one-shot HSE06 on r²SCAN+rVV10 orbitals and geometries run on free-standing (111) slab of polar orthorhombic (Pca21) HfO2 with 6 cation layers, polar axis c, with 1 × (OH⁻ added on the positive face and H⁺ added on the negative face), doped with 1 Ti for Hf per 45 Å² cell, dopants in the outermost cation layer at the polarization's positive face (remark: not checked against measurements) finished: solution energy (taking up rutile TiO2 and giving off monoclinic HfO2) = 0.065 eV per Ti